According to r²SCAN+rVV10 on rescaled r²SCAN geometries, Ar bound to the Al vacancy in titanium aluminum carbide (Ti2AlC) (space group #194) (remark: not checked against measurements) has a log10 of the vacancies per host atom needed to trap half of the Ar (100 °C) of -52.2, a log10 of the vacancies per host atom needed to trap half of the Ar (400 °C) of -29.5 and a log10 of the vacancies per host atom needed to trap half of the Ar (800 °C) of -19.0.
At the r2SCAN level, vacancy-trapped argon in Ir (space group #225) (remark: not checked against measurements; the small cell strains the interstitial, raising its energy) shows a log10 of the vacancies per host atom needed to trap half of the Ar (100 °C) of -119.9, a log10 of the vacancies per host atom needed to trap half of the Ar (400 °C) of -66.7 and a log10 of the vacancies per host atom needed to trap half of the Ar (800 °C) of -42.1.